As measured, RhSbTe (pyrite type) has a density of 8.96 g/cm³ (298 K, X-ray density).
Task: estimate the r²SCAN+rVV10 result for RhSbTe (P213).
Answer: density 8.83 g/cm³, energy above competing phases -67 meV/atom and cohesive energy 4.28 eV/atom

Q: What does r²SCAN give for SrBaO2 (R-3m)?
A: The density is 5.51 g/cm³ and the energy above competing phases is 29 meV/atom.

Q: What does r²SCAN give for CuTa8Zr16C16 (P-1) (spin-restricted)?
A: The density is 8.72 g/cm³, the cohesive energy is 7.59 eV/atom and the states at Fermi level is 0.317 per eV per atom.

Q: What does r²SCAN+U give for SnCr2TeO8 (Cmmm)?
A: The density is 6.09 g/cm³ and the energy above competing phases is 44 meV/atom.

Task: estimate the r²SCAN+rVV10 result for HfIn24As7Se24 (P1).
Answer: density 5.44 g/cm³, energy above competing phases 111 meV/atom and cohesive energy 3.32 eV/atom

Task: estimate the r²SCAN result for NiSrGe2 (Cmcm).
Answer: density 6.13 g/cm³, energy above competing phases -8 meV/atom, cohesive energy 4.10 eV/atom and states at Fermi level 0.51 per eV per atom

Task: estimate the r²SCAN result for AgSb2S3Cl (P21/m).
Answer: density 4.97 g/cm³, energy above competing phases 30 meV/atom and cohesive energy 2.99 eV/atom

As measured, Cu2Sb (P4/nmm) has a density of 8.339 g/cm³.
Task: estimate the r²SCAN result for Cu2Sb (P4/nmm).
Answer: density 8.53 g/cm³, energy above competing phases 31 meV/atom, cohesive energy 3.41 eV/atom and states at Fermi level 0.27 per eV per atom